compound  case  method  remark  segregation energy from an interstitial site in bulk Ru (negative if bound) (most stable site) [eV]
C impurity at the (11-21) symmetric tilt boundary with [1-100] tilt axis in hexagonal close-packed Ru  areal solute density 1/0.84 nm⁻²  DFT (r2SCAN)  this method missed its lab check  -0.34